Calculated properties

r2SCAN predicts that SbGa2P2As (space group Imm2) has a DOS near E_F (about ±0.2 eV) of 0.115 states/eV per atom.
r2SCAN predicts that platinum palladium nickel silicide (PtPd2NiSi4) (space group Pm, #6) (remark: doubtful: the k-mesh, or the interpolation on it, may be too coarse) has a DOS near E_F (about ±0.2 eV) of 0.257 states/eV per atom.
r2SCAN+D4 predicts that AgAlOSe (space group Pmm2) has a DOS near E_F (about ±0.2 eV) of 0.124 states/eV per atom.
PBEsol gives intermetallic MoCuCo2 (space group P4/mmm, #123) a DOS near E_F (about ±0.2 eV) of 1.123 states/eV per atom and a ⟨v_F⟩ of 2.584 10⁵ m/s.
PBE predicts that intermetallic NbNiAl2 (space group I-4m2, #119) (+2% uniaxial strain along [100]) has a DOS near E_F (about ±0.2 eV) of 0.861 states/eV per atom, a ⟨v_F⟩ of 2.884 10⁵ m/s, an elastic strain energy of 0.942 meV atom⁻¹ and a σ (uniaxial, tension positive) of 1.198 GPa.
PBE gives iron nickel oxide (FeNi2O3) (space group P-3m1, #164) (remark: doubtful) a DOS near E_F (about ±0.2 eV) of 0.751 states/eV per atom and a spin polarization near the Fermi level of -79.93 %.
LAK gives In4As2NSb (space group Pm) a DOS near E_F (about ±0.2 eV) of 0.080 states/eV per atom.
PBE predicts that intermetallic Nb3Mo3PtAl (space group Pmm2, #25) (-3% uniaxial strain along [100], other dimensions held) has a DOS near E_F (about ±0.2 eV) of 1.093 states/eV per atom.
PBE predicts that Zr3CN2 (space group P-3m1, #164) has a DOS near E_F (about ±0.2 eV) of 0.309 states/eV per atom.
PBEsol gives intermetallic TaNbRu6 (space group P4/mmm, #123) (+1.5% biaxial strain in the (100) plane, other dimensions held) a DOS near E_F (about ±0.2 eV) of 1.191 states/eV per atom, an elastic strain energy of 12.20 meV atom⁻¹ and a direction-averaged in-plane stress σ_ip (positive for tension) of 9.103 GPa.
LAK predicts that iridium palladium aluminum arsenide (Ir2Pd2AlAs) (space group P4mm, #99) has a DOS near E_F (about ±0.2 eV) of 0.471 states/eV per atom.
PBEsol predicts that LiPdGa2 (space group Fm-3m) (at 10 GPa) has a DOS near E_F (about ±0.2 eV) of 0.206 states/eV per atom and a ⟨v_F⟩ of 11.09 10⁵ m/s.